Formula  Space group  System  Functional  Remark  Result
alpha-CdP2  -  -  a search for surface states (r2SCAN+rVV10)  -  computed extent of unoccupied surface states into the band gap 0.00 eV; computed energy by which filled surface states extend into the bandgap 0.00 eV; computed total in-gap energy width of surface states 0.00 eV
defect chalcopyrite Ga2MnSe4  -  -  r²SCAN  -  shear modulus G 21 GPa; Young's modulus E 54 GPa
tetragonal MoTi4Te4  I4/m, No. 87  (110) facet, slab: large  RPBE  -  E_ads(H) from RPBE 0.37 eV; energy of adsorption of OH (GGA-RPBE) -0.802 eV; difference in adsorption energy (H minus OH) calculated with the RPBE functional 1.18 eV
orthorhombic MoZr3N6  Cmc2_1, No. 36  -  r²SCAN  -  density ρ 6.06 g/cm3; ΔE vs. competing phases 20 meV/atom; cohesive energy (E_coh) 6.51 eV per atom
orthorhombic Ba2Si5N8  Pmn2_1, No. 31  interstitial O atom  the study of a defect (r2SCAN, against HSE06's band edges)  -  E_form (mid-gap Fermi level, growth conditions favoring the defect) 4.52 eV; interstitial formation energy at mid-gap (elemental reference) 0.18 eV
monoclinic SnSe5  C2/m, No. 12  -  DD-RSH-CAM with spin-orbit coupling  -  computed E_gap 0.75 eV
monoclinic ZnCu2GeTe3S  Cm, No. 8  -  r2SCAN+rVV10  -  mean atomic volume 24.4 Å^3/atom
L12 Ag3Mg  -  -  r²SCAN  -  density ρ 8.27 g/cm3; ΔE vs. competing phases 5 meV/atom; cohesive energy (E_coh) 2.70 eV per atom; density of states at the Fermi level 0.28 per eV per atom
monoclinic As2TeSe2  C2/m, No. 12  -  r2SCAN+rVV10  -  density ρ 5.55 g/cm3; ΔE vs. competing phases 2 meV/atom; cohesive energy (E_coh) 2.90 eV per atom
orthorhombic GaY3O6  Cmc2_1, No. 36  -  r2SCAN, Reuss's bound at 300 K  -  bulk modulus (Reuss bound) at 300 K calculated with r²SCAN 142.8 GPa
orthorhombic ZnMg2SeS2  Cmc2_1, No. 36  -  r2SCAN+rVV10  -  bulk modulus K 63 GPa
MnSi2  I4/mmm  -  r²SCAN  -  ΔHf -0.19 eV per atom
ScZr3Co2  Fd-3m  -  r²SCAN  -  computed E_gap 0.00 eV
orthorhombic NiLuO3  -  double counting: following, kelvin: 300  r2SCAN+DMFT at 300 K  -  magnetic-ion contribution to the states at the poorer edge of the DMFT gap (0 if there is no gap or a wide band sets it) 11 %
Ce2ThB6C3  R-3m  (0001) surface  the study of adsorption in HSE06+D4 (starting from r2SCAN's structures)  -  O adsorption energy (HSE06+D4) -3.20 eV
tetragonal InCe2O2  I4/mmm, No. 139  (103) facet  r²SCAN  on (103), next to Ce and In  final-state energy for CH4 dissociation onto adjacent sites (r2SCAN) 0.15 eV
Th3IrTe2  C2/m  -  r2SCAN+rVV10  -  shear modulus G 36 GPa; Young's modulus E 91 GPa
monoclinic Y15SmO24  C2, No. 5  -  DD-r2SCANH  4f levels left out  computed E_gap 6.76 eV
Bi4As2Se3  P-3m1  -  HSE06  -  computed E_gap 0.45 eV
tetragonal Bi2TmO4I  P4/mmm, No. 123  -  r2SCAN+D4  -  bulk modulus K 78 GPa
Sr2(CN2)Cl2  C2/m  -  HSE06  -  computed minimum vertical gap between the valence and conduction bands 5.95 eV
hexagonal Co6MgP4  P-6m2, No. 187  -  r²SCAN  -  computed E_gap 0.00 eV
orthorhombic Mo7Ga16SeO48  Fmmm, No. 69  -  r2SCANh  -  mean atomic volume 10.1 Å^3/atom
tetragonal Ir2LaGe2  P4/nmm, No. 129  -  r2SCAN+rVV10  -  mean atomic volume 18.5 Å^3/atom